rev-vdW-DF2 gives the reaction IrCp(CO)2* + H* → Ir(CO)2* + CpH* on Ir(211) (remark: this method puts whole depositions too far uphill; a pose with a barely broken bond is lower) a Δ_rE for separately adsorbed species of -0.50 eV.

PBEsol gives the antiphase boundary on (0 0 1) with displacement vector 1/2[1 0 0] in fluorite PtAl2 (remark: not checked against measurements) an anti-phase boundary energy of 0.439 J m⁻².

HSE06 on r2SCAN geometries predicts that an O vacancy holding two H (charge +1; as two H on metals; the missing O was bonded to 3 In; nearest metals In at 2.1 Å, In at 2.1 Å, In at 2.2 Å, Zn at 3.3 Å and Zn at 3.4 Å) in amorphous In-Zn mixed oxide with a molar In-to-Zn ratio of 5:1 (remark: not checked against measurements; a learned potential made the glass; the structure isn't a minimum in HSE06; this form is never the stable one in HSE06) has a second-moment width √M_2 of the full In, Ga and H ESR hyperfine envelope of 21.4 mT, a standard deviation σ of the entire In, Ga and H hyperfine pattern in ESR after removing the nucleus with the largest contribution of 15.7 mT and a spin participation number divided by the number of atoms in the cell (N ≈ 170) of 0.029.

rev-vdW-DF2 gives the surface step RhO(acac)* → RhO* + acac* on the Rh(211) surface (acac: acetylacetonate) (remark: this method missed its lab check) an E_a from the adsorbed reactant of 0.30 eV.

optB88-vdW//r2SCAN+rVV10 predicts that the reaction [C4H10N]* + MoO2Cl2 → Cl* + [C4H10N]MoO2Cl* at a full inhibitor layer of butylamine (bound by BuNH2 + OH* → C4H10N* + H2O; 3.6 per nm²), less one molecule per cell, on non-crystalline Al₂O₃ with 7.2 surface OH groups per square nanometer (1.11 nm² of surface per supercell) (remark: not checked against measurements; an unconfirmed saddle; one patch of a glass that a learned potential made; other bonds change too; the slab has a lower form) has an apparent activation energy relative to the separated reactants of -0.08 eV and a reaction barrier from the adsorbed state of 1.16 eV.

transition-state theory on RPBE with r2SCAN+rVV10's prefactor predicts that isolated Ag(ads) at step B (triangular microfacet) of Cu(111) (remark: the same calculation in r2SCAN+rVV10 missed its lab check on barriers) has a periphery-diffusion hopping rate per path along the foot of the step at 25 °C of 1.2e+08 s⁻¹, a periphery-diffusion hopping rate per path along the foot of the step at 100 °C of 8.1e+08 s⁻¹, a periphery-diffusion hopping rate per path along the foot of the step at 250 °C of 7.2e+09 s⁻¹ and a periphery-diffusion hopping rate per path along the foot of the step at 400 °C of 2.4e+10 s⁻¹.

PBE0-D3(BJ) gives gaseous AsH2(NHMe) a permanent dipole moment of 1.07 D, a HOMO eigenvalue of -6.92 eV, a theoretical E_LUMO − E_HOMO of 6.52 eV, a ZPE correction to the electronic energy of 184.1 kJ mol⁻¹, a S°(298 K) of 304 J/(mol K) and a harmonic vibrational frequency of the most intense IR band of 2084 cm-1.

RPBE predicts that Ru (space group P6₃/mmc) ([0001] tensile test at a constant confining pressure of 8 GPa, other stresses relaxed, stress and strain measured from the hydrostatically compressed state) (remark: not checked against measurements; in r2SCAN an instability sets in before the peak) has an ideal tensile strength (ITS, first local maximum in true stress) of 52.8 GPa and an engineering tensile strain at peak stress of 17.5 %.